Simulation summary

DFT-PBE gives NbFe6Ge6 (P6/mmm) a calculated E_gap of 0.00 eV. DFT (LDA) gives BiVO4 (No. 65) (remark: doubtful: the gap is so narrow that the bands may be crossed or inverted) a calculated E_gap of 0.03 eV. PBE0@PBE gives 6H-ZnS (No. 186) (P63mc starting geometry (form 1)) a calculated E_gap of 4.19 eV. In the lab, it shows a band gap of 3.84 eV (6H). DFT-PBE predicts that Ga2AlAs2Sb (No. 8) (uniaxially strained by -1.5% along [001]) has a calculated E_gap of 0.41 eV.